First-principles data

| Crystal | System | Theory | Remark | Result |
|---|---|---|---|---|
| non-crystalline In–Ga–Zn oxide with [In]:[Ga]:[Zn] = 1:2:1 | O atom (neighbours Ga at 1.86 Å (which has 5 O), Zn at 1.88 Å (4 O), In at 2.20 Å (5 O); 3.08 Å from the defect) at an O vacancy (charge 0; the missing O was bonded to 3 In; nearest metals In at 1.8 Å, In at 2.0 Å, In at 2.6 Å, Ga at 3.4 Å and Ga at 4.0 Å) | HSE06 ΔSCF on r²SCAN geometries | not checked against measurements; a learned potential made the glass; includes a lasting rearrangement of the glass | XPS chemical shift ΔEb of the O 1s level relative to its mean in the defect-free film -1.20 eV |
| amorphous HfO2 between TiN(001) electrodes | mean line of the regular N atoms inside the electrode in a stack | r²SCAN ΔSCF | one small model of the interface; the stack has a lower, rebuilt form | nitrogen 1s photoelectron binding energy Eb below the Fermi level, calibrated to one experimental reference line 397.13 eV |
| rutile-type TiO2 with 4 substitutional Al on the Ti sublattice and 2 vacancies on the O sublattice per 12-formula-unit cell | lowest arrangement found, stress-free, space group Pmma, the ideal rutile cell's axes a ≤ b, single domain at 0 K and fixed strain | DFT-LDA | the same calculation in r2SCAN+rVV10 missed its lab check; undoped rutile TiO2 comes out much too soft | mean static relative permittivity 28.4; static relative permittivity along the a axis 21.5; static permittivity εb 21.5; static permittivity parallel to the c axis 42.3 |
| amorphous In-Ga-Zn oxide (In:Ga:Zn = 2:1:2) | O atom (neighbours Ga at 1.84 Å (which has 4 O), Zn at 2.09 Å (4 O), In at 2.23 Å (6 O), In at 2.30 Å (6 O)), defect-free, quenched sample 4, 1 eV broadening, energy scale calibrated to ZnO's measured peak | LAK with a full core hole on r²SCAN geometries | such values missed their lab check; a learned potential made the glass | photon energy at which the O K-edge absorption cross section first reaches 0.25 Mb 531.94 eV; center of mass of the O K-edge XAS spectrum between 528 and 548 eV 538.66 eV; position of the 1st of 4 absorption peaks at the O K edge 534.0 eV; absorption peak position E_peak at the O K edge (peak 2 of 4) 537.9 eV; E_peak (O K-edge absorption, peak 3 of 4) 541.2 eV; X-ray absorption peak energy Ep (O K edge, 4th of 4 peaks) 546.1 eV |
| TiN(111), with a full layer of NH in the places of the next N | reaction N-H* + TiCl4 → N-TiCl3* + HCl (first ligand exchange), 0.93 nm² cell | transition-state theory on rev-vdW-DF2//r²SCAN+rVV10 | r2SCAN+rVV10 missed its lab check on barriers; a higher saddle may lie on the way; a lower path may exist | log10 k (s⁻¹) for barrier crossing from the adsorbed state, 400 °C 6.5 |
| gaseous InPhCl2 | name: dichloro(phenyl)indium | ωB97M-V//ωB97X-D3(BJ) | - | E(cation, optimized) − E(cation, neutral geometry) -0.26 eV; change in anion energy upon geometry optimization from the neutral structure -1.35 eV |
| beta-gallia | phosphorus atom occupying an oxygen lattice site (P_O), threefold (two tetrahedral Ga neighbors) O site, charge +1, P relaxed off the site | GGA-PBEsol | - | smallest eigenvalue of the on-site force-constant matrix of P 21.0 eV/Å²; on-site force constant of P along the intermediate principal axis 22.4 eV/Å²; on-site IFC of P (stiffest axis) 24.6 eV/Å² |
| anatase TiO2:Sc,Ta (1 Sc and 1 Ta at Ti sites, 16-formula-unit cell) | lowest arrangement found, stress-free | HSE06 on r²SCAN+rVV10 geometries | the same calculation in r2SCAN+rVV10 missed its lab check; these methods wrongly put other TiO2 phases below rutile | E − E_rutile -87.0 meV per formula unit |
| a-SiO2 (4.1 OH/nm²) | band of the Si-O stretch of OH bonded to Si (mixed with the motion of the slab's own bonds; the lower in wavenumber of 2 such; one mode per cell) at the reacting site after the step O-H* + SiMe3(NMe2) → O-SiMe2(NMe2)* + CH4, 1.5 nm² cell | rev-vdW-DF2 | such values missed their lab check in r2SCAN+rVV10; one small patch, and a learned potential made the glass; the product may have lower forms | harmonic vibrational wavenumber ν̃ 904 cm⁻¹ |
| normal spinel magnesium aluminium oxide | iron atom occupying an aluminum lattice site (Fe_Al) | r²SCAN | - | number of unpaired electrons in the +2 charge state 3; number of unpaired electrons in the +1 charge state 2; number of unpaired electrons in the 0 charge state 5; number of unpaired electrons in the -1 charge state 4; Fe local moment for q = +2 (PAW sphere) 2.62 μ_B; Fe local moment for q = +1 (PAW sphere) 1.92 μ_B |
| the aqueous cleavage of the Si-Br bond of Si(SiH3)3-Br (a cluster model of silicon after a halogen's etch) by water (helped by H3PO4) | 3 further explicit waters, etchant at 1 mol/L, associative path | r²SCAN-D4/SMD//B3LYP-D4 | this method missed its lab check | ΔG of the reactant complex vs. separated reactants (25 °C) 25.4 kJ/mol; ΔG of the adduct intermediate with respect to the separate reactants at 25 °C 28.5 kJ/mol; ΔG_TS2 (Si-Br breaking + 2 H transfers, T = 25 °C, relative to the free reactants) 26.5 kJ/mol; Gibbs energy ΔG of the post-reactive complex relative to the reactants at infinite separation (25 °C) 5.7 kJ/mol |
| gas-phase dissociative ionization e⁻ + InCl2(dmae) → InCl(dmae) + Cl⁺ + 2 e⁻ | dmae: 2-dimethylaminoethoxo | PBE0-D3(BJ)//ωB97X-D3(BJ) | not checked against measurements | Eth (thermochemical, 0 K) 16.95 eV |